ordered Mg0.25Zn0.75O (Amm2, no. 38) (-3% [010] uniaxial strain, lateral dimensions fixed) was studied in PBE, where its mean distance to the closest neighbouring atom equals 1.951 Å, its shortest Zn–X distance (X in the first shell) equals 1.951 Å and its d_max from Zn to its first coordination shell equals 2.035 Å. Al3PAsSb (P3m1, no. 156) (under +2.25% shear between [0001] and [11-20]) was studied in r²SCAN, where its strain-induced change in total energy equals 1.381 meV/atom and its shearing stress equals 0.815 GPa.